First-principles data

hydroxylated α-cristobalite SiO₂(101) (4.9 OH/nm², single silanols), etch step (*O)SiF3 + ClF3(g) → *OClF2 + SiF4(g) (ClF3 breaking the last Si-O back bond; once the site has reacted with 2 HF), 1.63 nm² supercell | r²SCAN+rVV10 (remark: the saddle covers only a later part of the step) | change in outward dipole moment per cell from the initial surface to the transition state -0.48 e Å
the second transition state in the aqueous cleavage of the Si-H bond of Si(OSiH3)2(SiH3)-H (a cluster model of silicon's native oxide) by HF2⁻, 3 further explicit waters, etchant at 1 mol/L, associative path; at this point: Si-H breaks and H transfer | B3LYP-D4/C-PCM | Si–H distance to the leaving group 2.068 Å | imaginary-mode frequency νi (magnitude) 313 cm-1
m-hafnium oxide, Sr_Hf–Nb_Hf pair, q = -1 | DFT-r2SCAN (remark: such values missed their lab check) | initial-state O 1s core-level binding energy shift relative to the pristine crystal for an atom 1.3 Å from the defect center -0.07 eV | initial-state O 1s core-level binding energy shift relative to the pristine crystal for an atom 1.4 Å from the defect center 0.28 eV | initial-state O 1s core-level binding energy shift relative to the pristine crystal for an atom 2.4 Å from the defect center 0.40 eV | oxygen 1s initial-state core-level shift (CLS) in binding energy with respect to the pristine crystal, for the one atom with the lower value among 2 inequivalent types 2.7 Å from the center of the defect -0.91 eV | O 1s BE(defective) − BE(pristine), initial state only, single atom, higher-valued of 2 kinds of site at 2.7 Å from the defect centre -0.18 eV | initial-state O 1s core-level binding energy shift relative to the pristine crystal for an atom 2.8 Å from the defect center -0.49 eV
additional I atom adsorbed on the Si-terminated (112) surface of tetragonal WSi₂ carrying 6.4 preadsorbed I per nm², 1.24 nm² surface supercell | rev-vdW-DF2 (remark: the surface itself rearranges) | net charge of the adsorbed species by Bader analysis -0.30 e | work function change upon adsorption, ΔΦ -0.13 eV | largest harmonic frequency of the adsorbed species 140 cm-1
Si vacancy with added H near the interface of pseudomorphic Si0.75Ge0.25 on Si(001), in the Si₀.₇₅Ge₀.₂₅, 3.4 Å away from interface 1 | DFT-HSE06 (remark: one site in one model; this method missed its lab check) | one third of the trace of the 29Si hyperfine tensor A, atom with the most spin, charge state 0 -276.4 MHz
amorphous indium gallium zinc oxide with an atomic ratio of In:Ga:Zn = 3:2:1, Zn atom (bonded to 4 O at 1.92 to 2.14 Å), defect-free, melt-quenched sample 3 | LAK on r²SCAN geometries (remark: such values missed their lab check; a learned potential made the glass) | nuclear quadrupole coupling constant C_Q of ⁶⁷Zn 25.1 MHz
Be/Hf co-doped zinc-blende AlN (25% Be and 25% Hf, as fractions of cation sites), relaxed lattice parameters and positions (zero stress), one Al₂₄Be₁₂Hf₁₂N₄₈ SQS, no configurational averaging | DFT-r2SCAN (remark: not checked against measurements) | relative energy (wurtzite phase = 0) 121.8 meV per formula unit
amorphous indium gallium zinc oxide with an atomic ratio of In:Ga:Zn = 1:4:1, O atom (bonded to 3 Ga; 3.87 Å from the defect) at interstitial H (charge -1; as a hydroxyl; nearest metals Ga at 2.3 Å, Ga at 2.5 Å, Ga at 2.5 Å, Ga at 2.6 Å and Ga at 2.7 Å) | LAK on r²SCAN geometries (remark: such values missed their lab check; a learned potential made the glass; it may ionize in a larger cell; metals trap two of the electrons, and in HSE06 such forms are almost never as stable as charge +1) | ¹⁷O quadrupolar coupling constant C_Q 4.84 MHz
Al(111) (clean surface), ordered monolayer of the carboxylic acid C9H18O2 (R-COOH → RCOO* + ½ H2, R = octyl), packing density 3.63 molecules/nm², 1 per supercell | rev-vdW-DF2 (remark: not checked against measurements; a thicker slab binds a little more weakly) | energy change per molecule on reaction of the gas with the uncoated surface (negative if energy is released) -2.38 eV | energy change per unit area on reaction of the gas with the uncoated surface (negative if energy is released) -8.6 eV/nm²
clean (001)-oriented C54 TiSi₂ surface, Cl atom (bonded to Mo, and to Ti of the surface; one of 3 alike) of intact adsorbed MoOCl4, θ = 0.64 nm⁻² | r²SCAN ΔSCF on r²SCAN+rVV10 geometries (remark: its lab check passed, but had no case like this; the thin slab distorts; the surface is metastable, as it has a lower form; partly dissociated, with a bond stretched by over 18%; at best metastable, as a reacted form is lower) | EB(Cl 2p3/2) (EF = 0, calibrated to one experimental line) 198.47 eV
HfO₂:Y (Pca2₁, 6.25% cation-site substitution, 1.56% of O sites vacant for charge balance), lattice-matched to the polar phase's (111) plane under -3% biaxial strain, own minimum-energy orientation, cation disorder from a single Hf₃₀Y₂O₆₃ SQS | DFT-PBEsol (remark: not checked against measurements) | pseudocubic lattice parameter, shortest axis 5.006 Å | intermediate pseudocubic lattice constant 5.041 Å | longest pseudocubic lattice constant 5.172 Å
intact C-O bond near the SiO₂/4H-SiC interface on the (1-100) face, 0.4 Å into the amorphous SiO2 from interface 1, total charge 0, reaction: C-O + H2O → C-OH + H-O | HSE06 + transition-state theory with a kT/h prefactor (remark: one path at one site in one model; may include a change elsewhere in the stack; more than one step, with one saddle converged; the reactants have a lower arrangement; not checked against measurements) | order of magnitude, log10(k/s⁻¹), of the forward rate with zero-point vibrational energy correction at 125 °C -13.2 | order of magnitude, log10(k/s⁻¹), of the forward rate with zero-point vibrational energy correction at 400 °C -2.3
Y-P co-doped m-HfO₂ (P21/c), 6.25 cat% Y and 6.25 cat% P, relaxed lattice parameters and positions (zero stress), one Hf₂₈Y₂P₂O₆₄ SQS, no configurational averaging | r²SCAN+rVV10 | effective coordination number of yttrium 6.0 | average bond distance of Y to its bonded neighbors 2.232 Å | effective coordination number of hafnium 6.4 | average bond distance of Hf to its bonded neighbors 2.117 Å | effective coordination number of phosphorus 4.0 | average bond distance of P to its bonded neighbors 1.555 Å
In₀.₅Ga₀.₅As(110) (clean surface), etch step *GaBr + HBr(g) → *GaBr-Br + H (on 1 As), where Br is shared with Ga (HBr splitting its H-Br bond; once the site has reacted with 1 HBr), 1.46 nm² supercell | r²SCAN+rVV10 (remark: the alloy is an ordered stand-in) | change Δp in the outward component of the cell's electric dipole moment from the starting surface to the final state with products adsorbed -0.01 e Å
non-crystalline In-Zn oxide of metal composition In:Zn = 5:1, O atom (bonded to 3 In and 1 Zn; 2.78 Å from the defect) at an O vacancy holding one H (charge -1; as H on metal; the missing O was bonded to 3 In; nearest metals In at 1.7 Å, In at 2.0 Å, In at 2.3 Å, In at 2.9 Å and Zn at 3.4 Å) | LAK on r²SCAN geometries (remark: such values missed their lab check; a learned potential made the glass; the structure isn't a minimum in HSE06; it may ionize in a larger cell; metals trap two of the electrons, and in HSE06 such forms are almost never as stable as charge +1) | ¹⁷O quadrupolar coupling constant C_Q 1.61 MHz
non-crystalline In-Zn oxide of metal composition In:Zn = 1:1, O atom (bonded to 3 In and 1 Zn; 2.99 Å from the defect) at an O vacancy holding two H (charge 0; as two H on metals; the missing O was bonded to 2 In and 2 Zn; nearest metals Zn at 2.0 Å, In at 2.1 Å, Zn at 2.5 Å, In at 2.7 Å and In at 3.4 Å) | LAK on r²SCAN geometries (remark: such values missed their lab check; a learned potential made the glass; the structure isn't a minimum in HSE06) | ¹⁷O quadrupolar coupling constant C_Q 3.29 MHz